{"formula": "Ga3Ge2", "sg": "R-3m", "xc": "rVV10", "energy of formation [eV/atom]": 0.15}